Simulation summary

Formula, Space group, Case, Functional, Remark, Result
Cs2PbCl2Br2, I4/mmm, -, HSE06+BSE, "doubtful: the k-mesh, or the interpolation on it, may be too coarse", binding energy of the lowest direct exciton 0.885 eV; energy of the lowest bright exciton 2.401 eV
Sc2Se2O6ClF, "Pm, #6", -, HSE06+BSE, -, binding energy of the lowest direct exciton 1.414 eV; energy of the lowest bright exciton 4.274 eV; refractive index at 589 nm with excitons 1.987
CsKCl2, R-3m, on the lattice of CsAgCl2, HSE06+BSE, -, binding energy of the lowest direct exciton 1.353 eV; energy of the lowest bright exciton 2.832 eV; refractive index at 589 nm with excitons 1.652
MgCN2, "R-3m, #166", -, HSE06+BSE, -, binding energy of the lowest direct exciton 1.051 eV; refractive index at 589 nm with excitons 1.904
RbH2I, "Pmmn, #59", -, HSE06+BSE, -, binding energy of the lowest direct exciton 1.146 eV; energy of the lowest bright exciton 4.128 eV; refractive index at 589 nm with excitons 1.785
LaYCN2O2, "P3m1, #156", at p = 5 GPa, G0W0+BSE, doubtful, binding energy of the lowest direct exciton 0.785 eV; refractive index at 589 nm with excitons 2.109
CsSnF3, "R3c, #161", -, G0W0+BSE, -, binding energy of the lowest direct exciton 1.018 eV; energy of the lowest bright exciton 5.198 eV; refractive index at 589 nm with excitons 1.710
Cs2AgScCl6, "Fm-3m, #225", -, HSE06+BSE, -, binding energy of the lowest direct exciton 1.060 eV; energy of the lowest bright exciton 3.924 eV; refractive index at 589 nm with excitons 1.904
BS, "P-3m1, #164", -, G0W0+BSE, -, binding energy of the lowest direct exciton 0.325 eV; energy of the lowest bright exciton 4.530 eV; refractive index at 589 nm with excitons 2.505
SrMnF6, "R-3m, #166", -, G0W0+BSE, -, binding energy of the lowest direct exciton 4.715 eV; energy of the lowest bright exciton 6.160 eV; refractive index at 589 nm with excitons 1.568
SrCaHf2O6, "Imm2, #44", -, HSE06+BSE, -, binding energy of the lowest direct exciton 0.527 eV; refractive index at 589 nm with excitons 2.041
KLaS2, "P63/mmc, #194", -, HSE06+BSE, doubtful, binding energy of the lowest direct exciton 0.584 eV; refractive index at 589 nm with excitons 2.390